DFT results

4H-SiC, Al replacing Si neighboring H in an interstitial position (Al_Si–H_i), Si_k site, net magnetic moment 1 μB when the charge is -1 and 0 μB when it is -2 | HSE (remark: one charge is never the lowest (negative U); the pair isn't bound at some charges; such values missed their lab check) | structural relaxation energy of the q = -1 state from the atomic positions of the q = -2 state: 0.68 eV | mean number of phonons emitted (Huang–Rhys factor) on relaxing in charge state -1 from the charge -2 geometry: 9.8 | effective phonon frequency ħΩ for charge state -1 in the -1/-2 configuration coordinate diagram: 64 meV | structural relaxation energy of the q = -2 state from the atomic positions of the q = -1 state: 0.82 eV | mean number of phonons emitted (Huang–Rhys factor) on relaxing in charge state -2 from the charge -1 geometry: 10 | effective phonon frequency ħΩ for charge state -2 in the -1/-2 configuration coordinate diagram: 76 meV
GaP, Re replacing Ga (ReGa), total magnetic moment 0 μB for q = 0 and 1 μB for q = -1 | DD-r²SCAN (remark: such values missed their lab check) | structural relaxation energy of the q = 0 state from the atomic positions of the q = -1 state: 0.17 eV | mean number of phonons emitted (Huang–Rhys factor) on relaxing in charge state 0 from the charge -1 geometry: 9.0 | effective phonon frequency ħΩ for charge state 0 in the 0/-1 configuration coordinate diagram: 17 meV | structural relaxation energy of the q = -1 state from the atomic positions of the q = 0 state: 0.16 eV | mean number of phonons emitted (Huang–Rhys factor) on relaxing in charge state -1 from the charge 0 geometry: 8.6 | effective phonon frequency ħΩ for charge state -1 in the 0/-1 configuration coordinate diagram: 17 meV
diamond cubic Si (Fd-3m), Pt on Si's site next to Se on Si's site, net spin 0 μB at charge +2 and 1 μB at charge +1 | DD-r²SCAN (remark: such values missed their lab check) | structural relaxation energy of the q = +2 state from the atomic positions of the q = +1 state: 0.12 eV | mean number of phonons emitted (Huang–Rhys factor) on relaxing in charge state +2 from the charge +1 geometry: 6.3 | effective phonon frequency ħΩ for charge state +2 in the +2/+1 configuration coordinate diagram: 20 meV | structural relaxation energy of the q = +1 state from the atomic positions of the q = +2 state: 0.12 eV | mean number of phonons emitted (Huang–Rhys factor) on relaxing in charge state +1 from the charge +2 geometry: 6.2 | effective phonon frequency ħΩ for charge state +1 in the +2/+1 configuration coordinate diagram: 20 meV
α-quartz SiO2 (P3221), As on Si's site next to C on O's site, net spin 1 μB at charge +2 and 0 μB at charge +1 | HISS (remark: it has rearranged away from the named sites; the same atoms are lower as another defect; such values missed their lab check) | structural relaxation energy of the q = +2 state from the atomic positions of the q = +1 state: 1.30 eV | mean number of phonons emitted (Huang–Rhys factor) on relaxing in charge state +2 from the charge +1 geometry: 35 | effective phonon frequency ħΩ for charge state +2 in the +2/+1 configuration coordinate diagram: 29 meV | structural relaxation energy of the q = +1 state from the atomic positions of the q = +2 state: 1.64 eV | mean number of phonons emitted (Huang–Rhys factor) on relaxing in charge state +1 from the charge +2 geometry: 37 | effective phonon frequency ħΩ for charge state +1 in the +2/+1 configuration coordinate diagram: 38 meV